reaction Hdmap* → dmap* + H* on Al/Cu-terminated θ-CuAl2(101), Hdmap: 1-dimethylamino-2-propanol, dmap: 1-dimethylamino-2-propoxide by harmonic transition-state theory on optB88-vdW//rev-vdW-DF2 (remark: the same calculation in rev-vdW-DF2 missed its lab check on barriers) -> log10(k1/s⁻¹), forward step, T = 200 °C 11.4, log10(k1/s⁻¹), forward step, T = 300 °C 11.7, log10(k1/s⁻¹), forward step, T = 400 °C 11.9, log10 kb (s⁻¹ per site, unit coverages) at 300 °C 2.1, common logarithm of the reaction probability per molecule striking the surface from the gas at 300 °C 0.0
*IrCl(CO)₃ → *Ir(CO)₃ + *Cl on NH*-precovered Ir(111), 5.8 NH* nm⁻², periodic surface cell of 1.03 square nanometres by harmonic transition-state theory on optB88-vdW//rev-vdW-DF2 (remark: the same calculation in rev-vdW-DF2 missed its lab check on clean surfaces' barriers; a bond is so stretched that an adsorbate may be little more than its pieces; the layer rearranges into a higher form than its reference, and a lower one may exist; the saddle has no imaginary mode on a rigid slab; may be too fast, as any rise to the separated fragments isn't counted) -> log10(k1/s⁻¹), forward step, T = 200 °C 8.6, log10(k1/s⁻¹), forward step, T = 300 °C 9.3, log10(k1/s⁻¹), forward step, T = 400 °C 9.8
reaction MoH2Cp2* → MoHCp2* + H* on Mo(321) precovered with 6.6 CO per nm², periodic surface cell of 1.67 square nanometres by harmonic transition-state theory on r2SCAN+rVV10//rev-vdW-DF2 (remark: the same calculation in rev-vdW-DF2 missed its lab check on clean surfaces' barriers; an adsorbate's ring lies on the surface, and has nearly left its metal; may be too fast, as any rise to the separated fragments isn't counted) -> log10(k1/s⁻¹), forward step, T = 200 °C 9.2, log10(k1/s⁻¹), forward step, T = 300 °C 9.9, log10(k1/s⁻¹), forward step, T = 400 °C 10.4
bond scission in adsorbed CH₃CH(CH₃)N yielding CH₃C(CH₃)N* + H* on the Ni/Si termination of NiSi(010) (Miller indices for b < a < c) by harmonic transition-state theory on r2SCAN+rVV10//rev-vdW-DF2 (remark: the same calculation in rev-vdW-DF2 missed its lab check on barriers) -> log10(k1/s⁻¹), forward step, T = 200 °C 3.0, log10(k1/s⁻¹), forward step, T = 300 °C 4.8, log10(k1/s⁻¹), forward step, T = 400 °C 6.0, log10 kb (s⁻¹ per site, unit coverages) at 300 °C 3.9
reaction Ru(C2H5)Cp(CO)2* → Ru(cyclo[CCHCHCHCH])(C2H5)(CO)2* + H* on Ru(10-15) precovered with 4.1 C2H5 per nm², periodic surface cell of 1.69 square nanometres by harmonic transition-state theory on r2SCAN+rVV10//rev-vdW-DF2 (remark: the same calculation in rev-vdW-DF2 missed its lab check on clean surfaces' barriers; the barrier may be far too high, as the path may not begin at the reactant's lowest pose; may be too fast, as any rise to the separated fragments isn't counted) -> log10(k1/s⁻¹), forward step, T = 200 °C 7.6, log10(k1/s⁻¹), forward step, T = 300 °C 8.5, log10(k1/s⁻¹), forward step, T = 400 °C 9.2
breakdown of RhCl(PF₃)₂* into RhCl(PF₃)* and PF₃* on an Rh(111) surface carrying a preadsorbed B layer of 23.5 atoms per nm², periodic surface cell of 1.57 square nanometres by harmonic transition-state theory on r2SCAN+rVV10//rev-vdW-DF2 (remark: the same calculation in rev-vdW-DF2 missed its lab check on clean surfaces' barriers; the surface itself rearranges; a bond is so stretched that an adsorbate may be little more than its pieces; the layer rearranges into a higher form than its reference, and a lower one may exist; it may split as it lands; the layer has a lower arrangement that the search missed; the barrier may be far too high, as the path may not begin at the reactant's lowest pose; the search may have missed a lower arrangement of the layer; the slab's lower magnetic state isn't used; may be too fast, as any rise to the separated fragments isn't counted) -> log10(k1/s⁻¹), forward step, T = 200 °C 0.9, log10(k1/s⁻¹), forward step, T = 300 °C 3.1, log10(k1/s⁻¹), forward step, T = 400 °C 4.7
the reaction HCl* → Cl* + H* on Si-terminated tetragonal WSi2(112) precovered with 8.0 Cl per nm², 1.24 nm² cell by harmonic transition-state theory on optB88-vdW//rev-vdW-DF2 (remark: the same calculation in rev-vdW-DF2 missed its lab check on clean surfaces' barriers; the surface itself rearranges; the layer rearranges into a lower form than its reference; the layer has a lower arrangement that the search missed; counts from the reactant's rearranged layer; may include a further rebuilding of the surface) -> log10(k1/s⁻¹), forward step, T = 200 °C 5.4, log10(k1/s⁻¹), forward step, T = 300 °C 6.4, log10(k1/s⁻¹), forward step, T = 400 °C 7.1
reaction of adsorbed Mo(OH)Cl₄ with adsorbed H to produce adsorbed MoCl₄ and H₂O on the Mo/N-terminated (001) surface of β-Mo₂N by harmonic transition-state theory on RPBE//rev-vdW-DF2 (remark: only an estimate, as no saddle converged) -> log10(kf/s⁻¹) at 200 °C, per site at unit coverages -5.5, log10(kf/s⁻¹) at 300 °C, per site at unit coverages -2.1, log10(kf/s⁻¹) at 400 °C, per site at unit coverages 0.4, log10 kb (s⁻¹ per site, unit coverages) at 300 °C 1.0
transfer of one iodine atom from SiH₂I₂* to the surface, leaving SiH₂I*, on CoSi(100) (Co/Si-terminated, 3.4 preadsorbed CH₂CHCH₂/nm²), periodic surface cell of 1.17 square nanometres by harmonic transition-state theory on r2SCAN+rVV10//rev-vdW-DF2 (remark: the same calculation in rev-vdW-DF2 missed its lab check on clean surfaces' barriers; the layer rearranges into a higher form than its reference, and a lower one may exist; it may split as it lands; the barrier may be too high, as the path starts above the reactants' lowest state; the slab's lower magnetic state isn't used) -> log10(k1/s⁻¹), forward step, T = 200 °C 4.8, log10(k1/s⁻¹), forward step, T = 300 °C 6.2, log10(k1/s⁻¹), forward step, T = 400 °C 7.1
bond scission in CHCCHCHC* to give CHCCH* and CHC* on the N-terminated ε-TaN(10-11) slab by harmonic transition-state theory on rev-vdW-DF2 (remark: this method missed its lab check on barriers; the barrier may be far too high, as the path may not begin at the reactant's lowest pose) -> log10(k1/s⁻¹), forward step, T = 200 °C 3.8, log10(k1/s⁻¹), forward step, T = 300 °C 5.6, log10(k1/s⁻¹), forward step, T = 400 °C 6.8, log10 kb (s⁻¹ per site, unit coverages) at 300 °C 2.4
reaction ScCp2Cl* → ScCp2* + Cl* on Al/Sc-terminated Al3Sc(111) precovered with 6.9 CH3 per nm², periodic surface cell of 2.03 square nanometres by harmonic transition-state theory on RPBE//rev-vdW-DF2 (remark: may be too fast, as any rise to the separated fragments isn't counted; the reactant is unbound in this method, so this means little) -> log10(k1/s⁻¹), forward step, T = 200 °C -1.2, log10(k1/s⁻¹), forward step, T = 300 °C 1.2, log10(k1/s⁻¹), forward step, T = 400 °C 2.9
CHCCHCC(ads) → CHCC(ads) + CHC(ads) on IrAl(110) (Al/Ir termination, Al precoverage 15.6 nm⁻²), periodic surface cell of 1.02 square nanometres by harmonic transition-state theory on RPBE//rev-vdW-DF2 (remark: the surface itself rearranges; the barrier may be too high, as the path starts above the reactants' lowest state) -> log10(k1/s⁻¹), forward step, T = 200 °C -2.9, log10(k1/s⁻¹), forward step, T = 300 °C 0.0, log10(k1/s⁻¹), forward step, T = 400 °C 2.0
reaction SiCl4* → SiCl3* + Cl* on Si-terminated PtSi(011) (axes b < a < c) precovered with 3.8 CH3 per nm², periodic surface cell of 1.58 square nanometres by harmonic transition-state theory on optB88-vdW//rev-vdW-DF2 (remark: the same calculation in rev-vdW-DF2 missed its lab check on clean surfaces' barriers; the saddle is mainly another motion than the bond's breaking; may be too fast, as any rise to the separated fragments isn't counted) -> log10(k1/s⁻¹), forward step, T = 200 °C 7.6, log10(k1/s⁻¹), forward step, T = 300 °C 8.4, log10(k1/s⁻¹), forward step, T = 400 °C 9.0, log10 of the reactive sticking coefficient at 300 °C, neglecting site blocking by the layer -2.5
bond scission in adsorbed SiClCH₃ yielding SiCH₃* + Cl* on the Si/Ti-terminated (131) plane of the C54 polymorph of TiSi₂ (Miller indices for a < b < c) by harmonic transition-state theory on RPBE//rev-vdW-DF2 -> log10(k1/s⁻¹), forward step, T = 200 °C 11.4, log10(k1/s⁻¹), forward step, T = 300 °C 11.5, log10(k1/s⁻¹), forward step, T = 400 °C 11.6, log10 kb (s⁻¹ per site, unit coverages) at 300 °C 1.9
the reaction CC(O)CHC(CF2)O* → CC(O)CHC(CF)O* + F* on Al/Cu-terminated η2-CuAl(001) (axes b < c < a) by harmonic transition-state theory on rev-vdW-DF2 (remark: this method missed its lab check on barriers; the surface itself rearranges) -> log10(k1/s⁻¹), forward step, T = 200 °C 11.2, log10(k1/s⁻¹), forward step, T = 300 °C 11.5, log10(k1/s⁻¹), forward step, T = 400 °C 11.7, log10 kb (s⁻¹ per site, unit coverages) at 300 °C -3.0
elementary step SiH₂I₂* → SiHI₂* + H* on CoSi₂(111) (Si termination) with acac pre-adsorbed at 3.4 per nm², 1.49 nm² cell, acac: acetylacetonate by harmonic transition-state theory on optB88-vdW//rev-vdW-DF2 (remark: the same calculation in rev-vdW-DF2 missed its lab check on clean surfaces' barriers; the surface itself rearranges; the layer rearranges into a lower form than its reference; the layer has a lower arrangement that the search missed; counts from the reactant's rearranged layer; the top may be too high, as its layer is in a higher form than the reactant's) -> log10(k1/s⁻¹), forward step, T = 200 °C 4.1, log10(k1/s⁻¹), forward step, T = 300 °C 5.6, log10(k1/s⁻¹), forward step, T = 400 °C 6.6
the reaction CHOH* → HCO* + H* on Si-terminated ZrSi2(021) (axes c < a < b) by harmonic transition-state theory on RPBE//rev-vdW-DF2 -> log10(k1/s⁻¹), forward step, T = 200 °C 8.9, log10(k1/s⁻¹), forward step, T = 300 °C 9.6, log10(k1/s⁻¹), forward step, T = 400 °C 10.1, log10 kb (s⁻¹ per site, unit coverages) at 300 °C 2.5
RuCl₃–Cl bond-breaking step RuCl₄* → RuCl₃* + Cl* on Al-terminated RuAl(100) with 6.5 CH₃ nm⁻² preadsorbed, periodic surface cell of 1.07 square nanometres by harmonic transition-state theory on RPBE//rev-vdW-DF2 (remark: the layer rearranges into a higher form than its reference, and a lower one may exist; may be too fast, as any rise to the separated fragments isn't counted) -> log10(k1/s⁻¹), forward step, T = 200 °C 10.8, log10(k1/s⁻¹), forward step, T = 300 °C 11.2, log10(k1/s⁻¹), forward step, T = 400 °C 11.4, log10 of the reactive sticking coefficient at 300 °C, neglecting site blocking by the layer -9.2
HCHO* → HCO* + H* on Si-terminated HfSi(210) (b < c < a) by harmonic transition-state theory on optB88-vdW//rev-vdW-DF2 (remark: the same calculation in rev-vdW-DF2 missed its lab check on barriers) -> log10(k1/s⁻¹), forward step, T = 200 °C 6.2, log10(k1/s⁻¹), forward step, T = 300 °C 7.5, log10(k1/s⁻¹), forward step, T = 400 °C 8.4, log10 kb (s⁻¹ per site, unit coverages) at 300 °C 8.4, common logarithm of the reaction probability per molecule striking the surface from the gas at 300 °C 0.0
*CH₂C(O)CHC(O)O → *CHC(O)CHC(O)O + *H over Pt(111) by harmonic transition-state theory on r2SCAN+rVV10//rev-vdW-DF2 (remark: the same calculation in rev-vdW-DF2 missed its lab check on barriers) -> log10(k1/s⁻¹), forward step, T = 200 °C 4.6, log10(k1/s⁻¹), forward step, T = 300 °C 6.1, log10(k1/s⁻¹), forward step, T = 400 °C 7.1, log10 kb (s⁻¹ per site, unit coverages) at 300 °C 6.3
Mo(C₆H₆)₂* dissociating to Mo(C₆H₆)* + C₆H₆* on Mo/Si-terminated tetragonal MoSi₂ (110) by harmonic transition-state theory on RPBE//rev-vdW-DF2 (remark: DFT didn't follow the whole path; the reactant is unbound in this method, so this means little) -> log10(k1/s⁻¹), forward step, T = 200 °C -6.8, log10(k1/s⁻¹), forward step, T = 300 °C -3.5, log10(k1/s⁻¹), forward step, T = 400 °C -1.1
reaction Si₃H₈* → SiH₃SiH₂SiH₂* + H* on Si-terminated IrSi(011) (axes b < a < c) precovered with 7.6 Si per nm², periodic surface cell of 1.57 square nanometres by harmonic transition-state theory on RPBE//rev-vdW-DF2 (remark: the reactant is unbound in this method, so this means little) -> log10(k1/s⁻¹), forward step, T = 200 °C 8.2, log10(k1/s⁻¹), forward step, T = 300 °C 8.9, log10(k1/s⁻¹), forward step, T = 400 °C 9.3
AlHBr* → AlBr* + H* step on Al-terminated D0₂₃-ZrAl₃(110) by harmonic transition-state theory on RPBE//rev-vdW-DF2 -> log10(k1/s⁻¹), forward step, T = 200 °C 11.0, log10(k1/s⁻¹), forward step, T = 300 °C 11.4, log10(k1/s⁻¹), forward step, T = 400 °C 11.7, log10 kb (s⁻¹ per site, unit coverages) at 300 °C 11.7
HfH(NH)F(ads) → HfHF(ads) + NH(ads) on mixed-terminated (Hf/N) HfN(100) by harmonic transition-state theory on r2SCAN+rVV10//rev-vdW-DF2 (remark: the same calculation in rev-vdW-DF2 missed its lab check on barriers) -> log10(k1/s⁻¹), forward step, T = 200 °C -12.4, log10(k1/s⁻¹), forward step, T = 300 °C -8.0, log10(k1/s⁻¹), forward step, T = 400 °C -4.9, log10 kb (s⁻¹ per site, unit coverages) at 300 °C 7.4